DFT results

| Crystal | Case | Functional | Remark | Result |
|---|---|---|---|---|
| N-covered fcc Cu(111), 5.6 N atoms nm⁻², random deposition followed by annealing | mean value from 2 model surfaces, 89 Å² per periodic surface cell | PBEsol + Boltzmann transport | the same calculation in r2SCAN missed its lab check; some of the deposited atoms didn't stay | diffusivity of surface scattering, 1 - p (0 if perfectly specular) 0.883; thickness-normalised excess resistivity Δρ·d for one surface of a thick film 10.20 μΩ cm nm |
| fcc Rh(111) roughened by a compact island of about half a monolayer of its own atoms | periodic surface cell of 100 Å² | PBEsol + Boltzmann transport | the same calculation in r2SCAN missed its lab check | diffusivity of surface scattering, 1 - p (0 if perfectly specular) 0.868; thickness-normalised excess resistivity Δρ·d for one surface of a thick film 4.53 μΩ cm nm |
| Si-terminated fluorite CoSi2(100) roughened by 0.5 monolayer of its own atoms on random lattice sites | mean value from 2 model surfaces, 113 Å² per periodic surface cell | r²SCAN + Boltzmann transport | this method missed its lab check on pure metals; the bare face reconstructs in this cell | diffusivity of surface scattering, 1 - p (0 if perfectly specular) 0.726; thickness-normalised excess resistivity Δρ·d for one surface of a thick film 11.89 μΩ cm nm |
| bcc Mo(211) roughened by 0.75 monolayer of its own atoms on random lattice sites | mean value from 2 model surfaces, 146 Å² per periodic surface cell | LAK + Boltzmann transport | the same calculation in r2SCAN missed its lab check | diffusivity of surface scattering, 1 - p (0 if perfectly specular) 0.748; thickness-normalized surface resistivity contribution, Δρ·t per surface, thick film, current-direction average 8.87 μΩ cm nm; resistivity increase due to surface scattering times film thickness, per surface, for thick films carrying current along [11̄1̄] 7.90 μΩ cm nm; resistivity increase due to surface scattering times film thickness, per surface, for thick films carrying current along [011̄] 9.84 μΩ cm nm |
| single O atom adsorbed on the fcc Ir(111) surface in each periodic cell | periodic surface cell of 102 Å² | r²SCAN + Boltzmann transport | this method missed its lab check | diffusivity of surface scattering, 1 - p (0 if perfectly specular) 0.705; thickness-normalised excess resistivity Δρ·d for one surface of a thick film 4.13 μΩ cm nm; diffuse-scattering cross-section of a single defect 20.4 Å²; Δ(ρd) at 1 defect/nm², relative to the clean surface 1.20 μΩ cm nm |
| single F atom adsorbed on the bcc W(110) surface in each periodic cell | periodic surface cell of 114 Å² | r²SCAN + Boltzmann transport | this method missed its lab check | diffusivity of surface scattering, 1 - p (0 if perfectly specular) 0.260; thickness-normalized surface resistivity contribution, Δρ·t per surface, thick film, current-direction average 3.78 μΩ cm nm; resistivity increase due to surface scattering times film thickness, per surface, for thick films carrying current along [001] 4.98 μΩ cm nm; resistivity increase due to surface scattering times film thickness, per surface, for thick films carrying current along [11̄0] 2.58 μΩ cm nm; diffuse-scattering cross-section of a single defect 24.9 Å²; Δ(ρd) at 1 defect/nm², relative to the clean surface 3.62 μΩ cm nm |